r2SCAN meta-GGA gives TiFe3Al2 [P4/mmm] a magnetic moment per atom of 0.32 μ_B/atom. optPBE-vdW gives the Fe-Pd-Ni compound FePdNi4 [C2/m] a magnetic moment per atom of 0.91 μ_B/atom. r2SCAN meta-GGA gives a (001) slab of gadolinium lutetium oxide (GdLuO3) [Pnma] (slab thickness = 8.4 Å) a magnetic moment per atom of 1.40 μ_B/atom. DFT (PBEsol) gives cesium vanadium iodide (CsVI3) [P63/mmc] (remark: not the ground state) a magnetic moment per atom of 0.60 μ_B/atom. DFT (PBEsol) predicts that a (110) slab of Ti-Mn-Cu compound Ti5Mn4Cu [P4/mmm] (slab thickness = 8.4 Å) has a magnetic moment per atom of 0.25 μ_B/atom. mBEEF gives the Cr-Fe-Al compound Cr2FeAl [F-43m] (remark: doubtful) a magnetic moment per atom of 0.25 μ_B/atom. r2SCAN meta-GGA predicts that the Mn-Al compound Mn5Al [Cmmm] (remark: doubtful) has a magnetic moment per atom of 0.39 μ_B/atom. DFT (PBEsol) gives the Fe-Co-Ni compound Fe2CoNi [Pmmm] a magnetic moment per atom of 1.76 μ_B/atom. HISS gives the (0001) surface of NiGeO3 [R-3] (4.5 Å film) a magnetic moment per atom of 0.40 μ_B/atom. HSE06 hybrid DFT gives a (110) slab of L21 MnCo2Al (slab thickness = 9.9 Å) a magnetic moment per atom of 1.53 μ_B/atom. DFT (PBEsol) predicts that a (100) slab of Sr2MnTeO6 [I4/m] (slab thickness = 5.6 Å) (remark: not the ground state) has a magnetic moment per atom of 0.30 μ_B/atom. DFT-LDA gives potassium palladium cobalt sulfide (K2Pd2CoS4) [Fmmm] a magnetic moment per atom of 0.11 μ_B/atom. HSE06 hybrid DFT gives a (11-20) film of LaZrPd2Sb2 (about 9 Å thick (on the ordered crystal's own axes), with Gd for the outermost La) a magnetic moment per atom of 0.75 μ_B/atom. HISS gives a (010) slab of Fe-Pt-Cu compound FePtCu [Imm2] (slab thickness = 9.1 Å) a magnetic moment per atom of 1.25 μ_B/atom. DFT (PBEsol) gives a (100) slab of Fe-Ir compound Fe7Ir [I4/mmm] (slab thickness = 4.0 Å) a magnetic moment per atom of 2.38 μ_B/atom. r2SCAN meta-GGA gives a (11-20) slab of uranium copper germanide (UCuGe) [P-6m2] (slab thickness = 6.1 Å) a magnetic moment per atom of 1.07 μ_B/atom. DFT (PBEsol) predicts that Ti4Ru2Fe4Ir2ZnGa3 [Fmm2] has a magnetic moment per atom of 0.14 μ_B/atom. r²SCAN+rVV10 gives the Sc-Cr-Ga compound ScCr2Ga4 [I4/mmm] a magnetic moment per atom of 0.20 μ_B/atom. r²SCAN+rVV10 gives a (11-20) slab of potassium lithium manganese chloride (KLiMnCl6) [P312] (slab thickness = 6.2 Å) a magnetic moment per atom of 0.33 μ_B/atom. HSE06 hybrid DFT gives a (100) slab of Rh-Co compound RhCo2 [P4/nmm] (slab thickness = 5.2 Å) a magnetic moment per atom of 1.80 μ_B/atom. DFT (PBEsol) predicts that the Co-Ni-Ir compound CoNiIr2 [P4/mmm] has a magnetic moment per atom of 0.44 μ_B/atom. HSE12s predicts that a (001) slab of VSi2O6 [C2/c] (slab thickness = 5.0 Å) has a magnetic moment per atom of 0.11 μ_B/atom. DFT (PBEsol) gives a (110) slab of chromium cobalt germanide (CrCo2Ge) [Fm-3m] (slab thickness = 6.0 Å) a magnetic moment per atom of 0.56 μ_B/atom. DFT (PBEsol) gives the (110) surface of Ru2CoCuAl4 [P4mm] (10.5 Å film) a magnetic moment per atom of 0.02 μ_B/atom.